{"formula": "reaction Cu(dmap)* → Cu* + dmap* on Al/Cu-terminated η2-CuAl(001) (axes b < c < a)", "case": "dmap: 1-dimethylamino-2-propoxide", "xc": "RPBE//rev-vdW-DF2", "remark": "this method puts whole depositions too far uphill", "reaction energy for separately adsorbed reactants and products [eV]": 0.25}
{"formula": "the reaction HCOOH* → HCOO* + H* on Rh(111) precovered with 2.5 Me-amd per nm²", "case": "1.57 nm² cell, Me-amd: N,N'-dimethylacetamidinate", "xc": "harmonic transition-state theory on rev-vdW-DF2", "remark": "this method missed its lab check on clean surfaces' barriers", "lg(k_fwd/s⁻¹) at 200 °C": 9.3, "lg(k_fwd/s⁻¹) at 300 °C": 9.7, "lg(k_fwd/s⁻¹) at 400 °C": 10.1, "log10 k_b (s⁻¹ per site, unit coverages) at 300 °C": 5.7}